Formula  Space group  System  Functional  Result
rhombohedral ruthenium(VIII) oxide (RuO₄)  R3c  -  the Bethe-Salpeter equation (on r²SCAN's bands)  binding energy of the lowest singlet exciton by the Bethe-Salpeter equation 1.985 eV; height of the first bright exciton above the lowest singlet 398 meV; separation of the lowest singlet from the first that isn't dark 398 meV; total oscillator strength of the first bright exciton 0.30 per nm³; best-polarised oscillator strength of the first bright exciton 0.5 per nm³; height of the lowest singlet exciton above the lowest triplet 671.1 meV
monoclinic Na₂LiBiO₄  P2/m  -  GGA-PBEsol  density 5.64 g/cm³
RbCaTaO4  R-3  -  r2SCAN meta-GGA  density 4.34 g/cm³; energy above competing phases 36 meV/atom; cohesive energy 6.12 eV/atom
KSbO2  C2/c  -  HSE06 hybrid DFT  calculated band gap 2.93 eV
rhombohedral CaZnAsF  R3̄m  temperature: 300  Boltzmann equation in PET-MAD, on a structure that the potential relaxed and DFT didn't  mean lattice thermal conductivity at 300 K by the Boltzmann equation in a learned potential 2.59 W/(m K); lattice thermal conductivity in its best direction at 300 K by the Boltzmann equation in a learned potential 2.80 W/(m K); lattice thermal conductivity in its worst direction at 300 K by the Boltzmann equation in a learned potential 2.18 W/(m K); ratio of the best direction's lattice thermal conductivity to the worst's at 300 K by the Boltzmann equation in a learned potential 1.28; mean lattice thermal conductivity with one isotope of each element at 300 K by the Boltzmann equation in a learned potential 2.61 W/(m K); mean width of the phonons, as a share of their frequency, at 300 K by the Boltzmann equation in a learned potential 4.2 %
GaPN2  Cc  -  derived from HSE06 and from r²SCAN's bands fitted to HSE06's (with spin-orbit coupling)  calculated band gap with spin-orbit coupling 2.97 eV
monoclinic KSeO₂Cl  P2₁/m  -  HSE06 hybrid DFT  calculated least direct gap 2.97 eV
KZr2Te3  P-6m2  -  r2SCAN meta-GGA  density 5.73 g/cm³; energy above competing phases 72 meV/atom; cohesive energy 4.24 eV/atom; states at Fermi level 0.35 per eV per atom
rhombohedral sodium tin bromide (NaSnBr₃)  R3c  -  r²SCAN+rVV10  volume 32.4 Å³ per atom
orthorhombic strontium fluoroiodide (SrIF)  Pnma  -  HSE06 hybrid DFT  calculated band gap 5.18 eV
orthorhombic ZrCuSi  Pnma  -  r²SCAN+rVV10  formation energy -0.72 eV per atom
tetragonal Zr₂Pd  I4/mcm  -  r2SCAN meta-GGA  formation energy -0.47 eV per atom